| Compound | System | Method | Result |
|---|---|---|---|
| SF₆ adsorbed on Ru(0001) precovered with 1 ML H in fcc hollows | adsorbed as the whole molecule, 0.99 per square nanometre | r2SCAN+rVV10 | smallest interatomic distance between non-bonded adsorbate F and surface Ru atoms 3.56 Å; largest change in S-F bond length on adsorption 0.002 Å |
| CH2F2 adsorbed on bare RuAl(110) | coverage 1.00 per nm², intact | r2SCAN+rVV10 | smallest interatomic distance between non-bonded adsorbate F and surface Ru atoms 2.77 Å; largest change in C-F bond length on adsorption 0.008 Å; largest change in C-H bond length on adsorption -0.002 Å |